At the WC level, a two-dimensional structure of P shows an E_vac − E_VBM of 6.0 eV.

According to PBE0@PBE, a (11-20) slab of Zn2SSe in R3m (thickness t = 5.8 Å) has an E_vac − E_VBM of 6.9 eV.

According to DFT (PBE), a (100) slab of In2AlAs3 in I-4m2 (thickness t = 8.4 Å) has an E_vac − E_VBM of 5.0 eV.

According to DFT (PBEsol), a (111) slab of c-Si (H-capped slab of thickness 9.4 Å) has an E_vac − E_VBM of 4.8 eV.